Computed values

BEEF-vdW gives Sn_{Sb} (next to 6 Zr) in HfZrBiSb (#164) (1-in-8 replacement) a ΔE_sub of 0.52 eV.

r²SCAN+SOC predicts that As_{Ge} in SrRh2SiGe (#107) (1-in-5 replacement) has a ΔE_sub of -0.21 eV.

GGA-PBEsol predicts that Cd_{Zn} in Ca3Cu2Zn2Sb4 (#164) (1-in-6 replacement) has a ΔE_sub of 0.06 eV.

MACE-MPA-0 (machine-learned potential) gives Br_{O} in Ba2LaRuO6 (#148) (1-in-18 replacement) (remark: not the ground state; doubtful) a ΔE_sub of 2.21 eV.